Q: What does PBEsol give for Na2MoCl2F4 (space group C2/m) (remark: doubtful)?
A: The directional harmonic mean hole mass ⟨1/m$_h$*⟩⁻¹ is 4.434 m0.